Simulation summary

PBEsol run on CuCoTe4 (P2_1/c), under biaxial strain of +1.5% in the (001) plane finished: density of states within about 0.4 eV of the Fermi level = 0.426 states/eV per atom, energy relative to the unstrained cell = 4.649 meV/atom, mean in-plane stress, positive in tension = 2.401 GPa
PBE+D3(BJ) run on Sn4S3Se3Te2 (P3m1) finished: density of states within about 0.4 eV of the Fermi level = 0.459 states/eV per atom
PBEsol run on MoB2 (P6_3/mmc) finished: density of states within about 0.4 eV of the Fermi level = 0.280 states/eV per atom
MS2 run on Hf8C3N3 (C2/m), C2/m order with 33% unlike pairs finished: density of states within about 0.4 eV of the Fermi level = 0.435 states/eV per atom
LDA run on La2Mg17 (P6_3/mmc) finished: density of states within about 0.4 eV of the Fermi level = 0.403 states/eV per atom
LDA run on ordered NiGe0.125Si0.875 (Pm), +3% (100) biaxial strain, out-of-plane dimension fixed finished: density of states within about 0.4 eV of the Fermi level = 0.328 states/eV per atom
r2SCAN+rVV10 run on PbSiCSn (P3m1), at 1.5 GPa finished: density of states within about 0.4 eV of the Fermi level = 0.316 states/eV per atom
PBE+D3(BJ) run on Sn4SSe7 (Pm) finished: density of states within about 0.4 eV of the Fermi level = 0.227 states/eV per atom
LDA run on Pt2VSi3 (Pmc2_1), under biaxial strain of +3% in the (001) plane finished: density of states within about 0.4 eV of the Fermi level = 0.358 states/eV per atom, energy relative to the unstrained cell = 26.52 meV/atom, mean in-plane stress, positive in tension = 9.858 GPa
PBE run on WV7CN5 (Amm2) finished: density of states within about 0.4 eV of the Fermi level = 0.570 states/eV per atom
PBE+D3(BJ) run on AlB3N3P (Cm), uniaxial [001] strain of -1% finished: density of states within about 0.4 eV of the Fermi level = 0.112 states/eV per atom
PBE run on Mn6Pt5Cu (Pmmm) finished: density of states within about 0.4 eV of the Fermi level = 0.558 states/eV per atom, spin polarisation near the Fermi level = -22.07 %, largest spin moment on one atom = 3.824 μB
r2SCAN run on Co6ZrGe3Si3 (P-6m2), at 6 GPa finished: density of states within about 0.4 eV of the Fermi level = 0.541 states/eV per atom
r2SCAN run on Nb5TiN6 (R32) finished: density of states within about 0.4 eV of the Fermi level = 0.287 states/eV per atom
PBE run on CuAgSr4O8 (C2/m), under biaxial strain of -1.5% in the (001) plane (remark: doubtful) finished: density of states within about 0.4 eV of the Fermi level = 0.338 states/eV per atom
r2SCAN run on α-MoGe2, uniaxial [001] strain of +3% finished: density of states within about 0.4 eV of the Fermi level = 0.138 states/eV per atom, energy relative to the unstrained cell = 13.25 meV/atom, uniaxial stress, positive in tension = 8.897 GPa
PBE+D3(BJ) run on ScB7N8 (P-6m2), at the lattice parameters of AlB7N8 finished: density of states within about 0.4 eV of the Fermi level = 0.074 states/eV per atom
PBE run on PtMg2 (P6_222) finished: density of states within about 0.4 eV of the Fermi level = 0.350 states/eV per atom
r2SCAN run on WMoTa2S8 (P3m1), -1% biaxial strain in the (0001) plane finished: density of states within about 0.4 eV of the Fermi level = 0.304 states/eV per atom
PBE run on Al2Ni2ZrHf (Amm2), under biaxial strain of +2% in the (001) plane finished: density of states within about 0.4 eV of the Fermi level = 0.523 states/eV per atom
r2SCAN+rVV10 run on Al4Ga2N3Sb3 (P3m1), at 1 GPa finished: density of states within about 0.4 eV of the Fermi level = 0.263 states/eV per atom
LDA run on TaW3S8 (Imm2), on the lattice of TaW3Se8 (remark: doubtful) finished: density of states within about 0.4 eV of the Fermi level = 0.205 states/eV per atom
revTPSS run on Ge11C (Cm) finished: density of states within about 0.4 eV of the Fermi level = 0.095 states/eV per atom
PBEsol run on Mo2WZrS8 (Pmm2) (remark: doubtful: the average over energy may be far from the value at the Fermi level itself, and can even change the other way) finished: density of states within about 0.4 eV of the Fermi level = 0.306 states/eV per atom